Computed values

At the r2SCAN+rVV10 level, Ba₃Pt₂Sb₄ in C2/m shows a Ba 5d contribution to N(EF) in states per eV per Ba atom of 0.18, a Pt 5d contribution to N(EF) in states per eV per Pt atom of 0.22, a Sb 5s contribution to N(EF) in states per eV per Sb atom of 0.015 and a Sb 5p contribution to N(EF) in states per eV per Sb atom of 0.30.

At the r2SCAN level, Hf4AlC2O in P-6m2 shows a Hf 5d contribution to N(EF) in states per eV per Hf atom of 0.46, an Al 3p contribution to N(EF) in states per eV per Al atom of 0.14, a C 2p contribution to N(EF) in states per eV per C atom of 0.032 and an O 2p contribution to N(EF) in states per eV per O atom of 0.028.

At the r2SCAN level, Ca₂MnRh₄Sb₃ in P-4m2 shows a Ca 3d contribution to N(EF) in states per eV per Ca atom of 0.33, a Mn 3d contribution to N(EF) in states per eV per Mn atom of 0.21, a Rh 4d contribution to N(EF) in states per eV per Rh atom of 0.52, a Sb 5s contribution to N(EF) in states per eV per Sb atom of 0.026 and a Sb 5p contribution to N(EF) in states per eV per Sb atom of 0.50.

At the r2SCAN level, HfCuAu in I4mm shows a Hf 5d contribution to N(EF) in states per eV per Hf atom of 0.66, a Cu 3d contribution to N(EF) in states per eV per Cu atom of 0.066 and an Au 5d contribution to N(EF) in states per eV per Au atom of 0.057.

According to r2SCAN, CaMgZn₄ in F-43m has a Ca 3d contribution to N(EF) in states per eV per Ca atom of 0.57 and a Zn 3d contribution to N(EF) in states per eV per Zn atom of 0.007.

At the r2SCAN level, Al₁₅HfTb₄ in R-3m shows a Tb 5d contribution to N(EF) in states per eV per Tb atom of 0.35, a Hf 5d contribution to N(EF) in states per eV per Hf atom of 0.44 and an Al 3p contribution to N(EF) in states per eV per Al atom of 0.15.

According to r2SCAN+rVV10, Ba4RhI2Cl in P2/m has a Ba 5d contribution to N(EF) in states per eV per Ba atom of 0.94, a Rh 4d contribution to N(EF) in states per eV per Rh atom of 0.15, an I 5p contribution to N(EF) in states per eV per I atom of 0.055 and a Cl 3p contribution to N(EF) in states per eV per Cl atom of 0.069.

At the r2SCAN level, Ge₂Hf₆Pd in P-62m shows a Hf 5d contribution to N(EF) in states per eV per Hf atom of 0.84, a Pd 4d contribution to N(EF) in states per eV per Pd atom of 0.15, a Ge 4s contribution to N(EF) in states per eV per Ge atom of 0.008 and a Ge 4p contribution to N(EF) in states per eV per Ge atom of 0.26.

According to r2SCAN+rVV10, monoclinic tantalum trisulfide in P2₁/m has a Ta 5d contribution to N(EF) in states per eV per Ta atom of 0.25 and a S 3p contribution to N(EF) in states per eV per S atom of 0.040.

At the r2SCAN level, FePt₉Ti₂ in P4/mmm shows a Ti 3d contribution to N(EF) in states per eV per Ti atom of 0.17, a Fe 3d contribution to N(EF) in states per eV per Fe atom of 0.44 and a Pt 5d contribution to N(EF) in states per eV per Pt atom of 0.41.

According to r2SCAN+U, Ce2PuO4Te in P4/mmm has a Ce 5d contribution to N(EF) in states per eV per Ce atom of 0.026, a Ce 4f contribution to N(EF) in states per eV per Ce atom of 0.54, a Pu 6d contribution to N(EF) in states per eV per Pu atom of 0.011, a Pu 5f contribution to N(EF) in states per eV per Pu atom of 1.42, an O 2p contribution to N(EF) in states per eV per O atom of 0.039 and a Te 5s contribution to N(EF) in states per eV per Te atom of 0.002.

At the r2SCAN level, CoCrIrMo in Pmmm shows a Mo 4d contribution to N(EF) in states per eV per Mo atom of 0.61, a Cr 3d contribution to N(EF) in states per eV per Cr atom of 0.85, a Co 3d contribution to N(EF) in states per eV per Co atom of 0.83 and an Ir 5d contribution to N(EF) in states per eV per Ir atom of 0.56.

At the r2SCAN level, AuPtSc₂ in Fm-3m shows a Sc 3d contribution to N(EF) in states per eV per Sc atom of 0.66, a Pt 5d contribution to N(EF) in states per eV per Pt atom of 0.24 and an Au 5d contribution to N(EF) in states per eV per Au atom of 0.11.

According to r2SCAN, triiron aluminide in I4/mmm has a Fe 3d contribution to N(EF) in states per eV per Fe atom of 0.51 and an Al 3p contribution to N(EF) in states per eV per Al atom of 0.26.

At the r2SCAN level, NiPtZr in Cmcm shows a Zr 4d contribution to N(EF) in states per eV per Zr atom of 0.95, a Ni 3d contribution to N(EF) in states per eV per Ni atom of 0.32 and a Pt 5d contribution to N(EF) in states per eV per Pt atom of 0.33.

According to r2SCAN, Cr₃CuTa₂ in P6₃/mmc has a Ta 5d contribution to N(EF) in states per eV per Ta atom of 0.86, a Cr 3d contribution to N(EF) in states per eV per Cr atom of 0.95 and a Cu 3d contribution to N(EF) in states per eV per Cu atom of 0.29.

According to r2SCAN+rVV10, BiIn₂Mg₂ in P4/mbm has an In 5s contribution to N(EF) in states per eV per In atom of 0.11, an In 5p contribution to N(EF) in states per eV per In atom of 0.38, a Bi 6s contribution to N(EF) in states per eV per Bi atom of 0.030 and a Bi 6p contribution to N(EF) in states per eV per Bi atom of 0.53.

At the r2SCAN level, Y3MgNi8 in R3m shows an Y 4d contribution to N(EF) in states per eV per Y atom of 0.28 and a Ni 3d contribution to N(EF) in states per eV per Ni atom of 0.63.

At the r2SCAN level, CaCu₄Pd in F-43m shows a Ca 3d contribution to N(EF) in states per eV per Ca atom of 0.21, a Pd 4d contribution to N(EF) in states per eV per Pd atom of 0.15 and a Cu 3d contribution to N(EF) in states per eV per Cu atom of 0.068.

At the r2SCAN level, AuTa₂ in P4₂/mnm shows a Ta 5d contribution to N(EF) in states per eV per Ta atom of 0.91 and an Au 5d contribution to N(EF) in states per eV per Au atom of 0.19.

At the r2SCAN level, Ag₂Ge₂Y in I4/mmm shows an Y 4d contribution to N(EF) in states per eV per Y atom of 0.38, an Ag 4d contribution to N(EF) in states per eV per Ag atom of 0.042, a Ge 4s contribution to N(EF) in states per eV per Ge atom of 0.022 and a Ge 4p contribution to N(EF) in states per eV per Ge atom of 0.19.

At the r2SCAN level, NbCo4Au in F-43m shows a Nb 4d contribution to N(EF) in states per eV per Nb atom of 0.42, a Co 3d contribution to N(EF) in states per eV per Co atom of 1.23 and an Au 5d contribution to N(EF) in states per eV per Au atom of 0.12.

At the r2SCAN level, CoMn₃ in P4/mmm shows a Mn 3d contribution to N(EF) in states per eV per Mn atom of 0.30 and a Co 3d contribution to N(EF) in states per eV per Co atom of 0.092.

According to r2SCAN, Au₃Ba₂Ge₄Pd in P-4m2 has a Ba 5d contribution to N(EF) in states per eV per Ba atom of 0.52, a Pd 4d contribution to N(EF) in states per eV per Pd atom of 0.39, an Au 5d contribution to N(EF) in states per eV per Au atom of 0.14, a Ge 4s contribution to N(EF) in states per eV per Ge atom of 0.073 and a Ge 4p contribution to N(EF) in states per eV per Ge atom of 0.58.

At the r2SCAN level, Hf3Au2Ga4 in C2/m shows a Hf 5d contribution to N(EF) in states per eV per Hf atom of 0.81, an Au 5d contribution to N(EF) in states per eV per Au atom of 0.12, a Ga 4s contribution to N(EF) in states per eV per Ga atom of 0.012 and a Ga 4p contribution to N(EF) in states per eV per Ga atom of 0.17.

At the r2SCAN level, Ir₂Mg₈Rh in Immm shows a Rh 4d contribution to N(EF) in states per eV per Rh atom of 0.42 and an Ir 5d contribution to N(EF) in states per eV per Ir atom of 0.42.

At the r2SCAN level, GaLaNi₂ in Pmma shows a La 5d contribution to N(EF) in states per eV per La atom of 0.55, a La 4f contribution to N(EF) in states per eV per La atom of 0.066, a Ni 3d contribution to N(EF) in states per eV per Ni atom of 0.38, a Ga 4s contribution to N(EF) in states per eV per Ga atom of 0.029 and a Ga 4p contribution to N(EF) in states per eV per Ga atom of 0.32.

According to r2SCAN, Sr₃Zn₈ in Immm has a Sr 4d contribution to N(EF) in states per eV per Sr atom of 1.04 and a Zn 3d contribution to N(EF) in states per eV per Zn atom of 0.007.

According to r2SCAN, InScY in P6₃/mmc has an Y 4d contribution to N(EF) in states per eV per Y atom of 1.10, a Sc 3d contribution to N(EF) in states per eV per Sc atom of 1.33, an In 5s contribution to N(EF) in states per eV per In atom of 0.007 and an In 5p contribution to N(EF) in states per eV per In atom of 0.20.

According to r2SCAN, S₂Ta₃ in Aem2 has a Ta 5d contribution to N(EF) in states per eV per Ta atom of 0.10 and a S 3p contribution to N(EF) in states per eV per S atom of 0.014.

According to r2SCAN, Ca3Ag3Zn in C2/m has a Ca 3d contribution to N(EF) in states per eV per Ca atom of 0.47, an Ag 4d contribution to N(EF) in states per eV per Ag atom of 0.026 and a Zn 3d contribution to N(EF) in states per eV per Zn atom of 0.005.

At the r2SCAN level, Ca2AgSn2 in C2/m shows a Ca 3d contribution to N(EF) in states per eV per Ca atom of 0.25, an Ag 4d contribution to N(EF) in states per eV per Ag atom of 0.062, a Sn 5s contribution to N(EF) in states per eV per Sn atom of 0.016 and a Sn 5p contribution to N(EF) in states per eV per Sn atom of 0.45.